Calculated properties

Calculations on a neutral missing hafnium atom (v_{Hf}) in Ni4PtHf in F-43m (24-atom host supercell) with PBEsol (remark: doubtful) yield a D(E) averaged from about 0.4 eV below to about 0.4 eV above EF of 1.464 states/eV per atom.
Calculations on the (010) surface of BaPt2GeBi in P21/m (4.7 Å film) with HSE06 yield an electron work function of 2.8 eV.
Calculations on the (100) surface of Co2ZrGe2 in I4/mmm (3.8 Å film) with r2SCAN+rVV10 yield a surface energy σ of 2.2 J/m^2.
Calculations on IrSc2 in Fd-3m with TM yield a D(E) averaged from about 0.4 eV below to about 0.4 eV above EF of 0.802 states/eV per atom.